## tetragonal NpOSe (P4/nmm)
DFT-HSE06 results
remark: doubtful
theoretical band gap: 0.00 eV

## AgGaS2 (Pmn21)
DFT-HSE06 results
theoretical band gap: 0.76 eV
measured: AgGaS2 (I-42d): band gap 2.56 eV

## orthorhombic PtPd2Cu (Cmcm), (0 0 1) surface plane, 9.6 Å thick
DFT-HSE06 results
theoretical band gap: 0.00 eV

## LaCo2GeN (Cmcm)
DFT-PBEsol results
theoretical band gap: 0.00 eV

## tetragonal MoRu2Si (P4/mmm), (1 1 0) surface plane, 8.1 Å thick
DFT-r2SCAN results
theoretical band gap: 0.00 eV

## tetragonal ordered PdIn0.75Al0.25 (P4/mmm), (1 1 0) surface plane, 4.4 Å thick
DFT-HSE06 results
theoretical band gap: 0.00 eV

## PdNi4, (110) film, about 8 Å thick ({210} on the underlying cubic axes), with Pt for the outermost Ni
DFT-HSE06 results
theoretical band gap: 0.00 eV

## rhombohedral TiPd4Al3 (R-3m), (11-20) surface plane, 6.5 Å thick
r2SCAN+SOC results
theoretical band gap: 0.00 eV

## tetragonal Mn3Au4 (I4/mmm), (1 1 0) surface plane, 9.3 Å thick
GAM results
remark: not the ground state
theoretical band gap: 0.00 eV

## monoclinic Ga4NP2As (Cm), (0 1 0) surface plane, 5.6 Å thick
HSE12 results
theoretical band gap: 1.59 eV

## orthorhombic MnRhP (Pnma), (0 1 0) surface plane, 3.6 Å thick
DFT-r2SCAN results
theoretical band gap: 0.00 eV

## tetragonal SnAs (tin arsenide) (I4mm), (1 0 0) surface plane, 7.9 Å thick
WC results
theoretical band gap: 0.00 eV

## tetragonal Cs2PbCl2Br2 (I4/mmm), (1 0 0) surface plane, 5.6 Å thick
HISS results
theoretical band gap: 4.73 eV

## Cd2HgO3 (R-3m)
DFT-HSE06 results
remark: doubtful
theoretical band gap: 1.36 eV

## monoclinic ordered Hf0.75Ti0.25WAs2 (Cm)
MGGAC results
theoretical band gap: 0.00 eV

## orthorhombic Zr3SiO (Cmcm), (1 0 0) surface plane, 3.5 Å thick
HSE12s results
theoretical band gap: 0.00 eV

## Y3Au2Zn3, (010)-cut slab, roughly 10 angstroms thick, using the ordered phase's crystallographic axes
DFT-PBEsol results
theoretical band gap: 0.00 eV

## orthorhombic ZnGaNO (Pmc21), (0 1 0) surface plane, 11.2 Å thick
DFT-HSE06 results
theoretical band gap: 2.36 eV

## orthorhombic ordered Ga0.8Al0.2P0.2Sb0.8 (Imm2), (1 0 0) surface plane, 6.4 Å thick
rev-vdW-DF2 results
theoretical band gap: 0.00 eV

## CoPS (P21/c), (110) surface, 11.3 Å film
r2SCAN+rVV10 results
remark: doubtful: the gap is so narrow that the bands may be crossed or inverted
theoretical band gap: 0.03 eV
measured: bulk CoPS (pyrite-type derivative, tetragonal): band gap 0.4 eV (298 K)

## cubic FeRhPdZn (F-43m), (1 1 0) surface plane, 8.4 Å thick
HISS results
theoretical band gap: 0.00 eV

## orthorhombic SrSnO3 (strontium stannate) (Imma)
DFT-HSE06 results
theoretical band gap: 3.42 eV
measured: SrSnO3 (orthorhombic, Pnma): optical gap 3.88 eV (powder, UV-Vis reflectance)

## tetragonal BaRh2GeP (I4mm), (1 0 0) surface plane, 4.0 Å thick
DFT-HSE06 results
theoretical band gap: 0.00 eV

## triclinic CaCO3 (calcium carbonate) (P-1), (0 0 1) surface plane, 12.5 Å thick
DFT (LDA) results
theoretical band gap: 4.51 eV